{"formula": "Si dangling bond backed by two O and one Si near the SiO2/Si(001) interface (model 2)", "case": "0.9 Å into the amorphous SiO2 from interface 1", "xc": "DFT-HSE06", "remark": "one site in one model; one charge is only metastable; a nearby site is lower; a lower state of another sort isn't counted; this method missed its lab check", "transition level above valence band of Si (0/-1) [eV]": 1.31}